HSE06 hybrid DFT gives the (001) face of As₂SO₆ (P2₁2₁2, orthorhombic) (2 O termination above As₂S, from the bulk band edges) an E_vac − E_VBM of 7.9 eV.

r2SCAN meta-GGA gives a neutral O vacancy in ZrSi2O6 (C2/c) (site 8f at 0.14 0.5 0.96, O-rich) a defect formation energy of 5.8 eV.

r2SCAN with HSE06 band edges gives Co on Mo's site in MoTeO6 (R-3) (in equilibrium with the phases into which the crystal would decompose) (remark: further charges may be stable) a defect formation energy E^f for a mid-gap Fermi level of 4.10 eV.

r2SCAN meta-GGA predicts that the (101̄1) face of ScMn₆Ge₆ (P6/mmm, hexagonal) (2 Ge termination above 3 Mn) has a direction-averaged surface stress (tensile positive) of 0.5 N/m.

r2SCAN with HSE06 band edges predicts that the Ruᵢ defect in GaN has an ε(3+/2+) − Ev of 0.15 eV, an Ec − ε(3+/2+) of 3.05 eV, an ε(2+/+) − Ev of 2.40 eV, an Ec − ε(2+/+) of 0.80 eV, an ε(+/0) − Ev of 2.59 eV and an Ec − ε(+/0) of 0.61 eV.

r2SCAN+rVV10 gives CdNpCl6 (C2/m) a repeat distance per layer in the bulk of 5.49 Å and a closest interlayer contact distance of 3.69 Å.

r2SCAN meta-GGA predicts that the (100) face of Eu₂Ge (Pnma, orthorhombic) (Eu termination above Eu and 2 Ge) has a surface formation energy of 0.7 J/m².

HSE06 hybrid DFT gives the (10-1) surface of Y2FeCrO6 (P21/c) (ending in O over 2 O and Y, from the bulk band edges) an electron affinity (EA) of 2.5 eV.

r2SCAN meta-GGA gives the (001) face of TiNbN₂ (P4/mmm, tetragonal) (NbN termination above TiN) a work function of 2.8 eV.

r2SCAN+rVV10 predicts that a random alloy of Zr0.619Mo0.381S2 (P-3m1) has an average magnitude of the local Mo spin moment (atomic spheres) of 0.62 μ_B.

r2SCAN+rVV10 with HSE06 band edges predicts that GaGeTe (R-3m) has a p-type doping limit above the VBM of -0.93 eV and an n-type doping limit below the CBM of 0.03 eV.

DD-RSH-CAM predicts that the Nbᵢ defect in wolframite InNbO₄ has an ε(5+/4+) − Ev of 3.30 eV, an Ec − ε(5+/4+) of 2.65 eV, an ε(4+/3+) − Ev of 3.62 eV, an Ec − ε(4+/3+) of 2.33 eV, an ε(3+/2+) − Ev of 3.66 eV and an Ec − ε(3+/2+) of 2.29 eV.